compound	symmetry	case	method	result
Ge4S5	Immm, orthorhombic	start: r²SCAN	G0W0 from r²SCAN	G0W0 electron lifetime at 2 eV 16.0 fs; electron λ_inel (2 eV, G₀W₀) 9.0 nm; hot-hole lifetime at 2 eV (G0W0) 6.4 fs; inelastic mean free path (IMFP) of 2 eV holes from G₀W₀ 2.8 nm; electron λ_inel (5 eV, G₀W₀) 1.8 nm
Sm6TaO12	R-3, rhombohedral	-	PBEsol, on the structure from r²SCAN, of the electrons alone, at long wavelengths	optical anisotropy Δn 0.443; refr. index 2.909
Ga3SiTe2	R3m, rhombohedral	spin-orbit: if heavy	Eliashberg theory (on r²SCAN's linear response, with PBEsol's spin-orbit correction)	superconducting transition temperature from isotropic Eliashberg theory 0.8 K; anisotropic Eliashberg T_c (r2SCAN, with any spin-orbit correction) 1.3 K; electron-phonon mass enhancement parameter λ 0.50; α²F-weighted log-average phonon energy from r2SCAN, including any correction for SOC 11.8 meV; Sommerfeld coefficient γ (r2SCAN, SOC-corrected where applicable) 5.27 mJ/(mol K²); clean-limit λ_L (r2SCAN, SOC-corrected where applicable) 93 nm
alpha-PbO2-type ZnF2(221)	-	-	r2SCAN meta-GGA	E_surf 0.66 J m-2